Computed values

compound & space group & method & result \\
\hline
tetragonal Al1 H1 Pd3 & P4/mbm, no. 127 & r2SCAN & density 9.49 g/cc; signed distance to the hull of all other phases (positive above) -9 meV per atom; crystal binding energy relative to isolated atoms 4.20 eV atom⁻¹; Fermi-level density of states 0.12 per eV per atom \\
monoclinic Li1 O6 Sb1 Y2 & P2$_1$/c, no. 14 & r2SCAN & density 5.66 g/cc; signed distance to the hull of all other phases (positive above) 27 meV per atom; crystal binding energy relative to isolated atoms 5.83 eV atom⁻¹ \\
orthorhombic Al1 Br4 In1 & Pnna, no. 52 & r2SCAN & density 3.67 g/cc; signed distance to the hull of all other phases (positive above) -64 meV per atom; crystal binding energy relative to isolated atoms 3.04 eV atom⁻¹ \\
orthorhombic As2 Ga1 In1 & Pca2$_1$, no. 29 & r²SCAN+rVV10 & density 5.50 g/cc; signed distance to the hull of all other phases (positive above) 12 meV per atom; crystal binding energy relative to isolated atoms 3.33 eV atom⁻¹ \\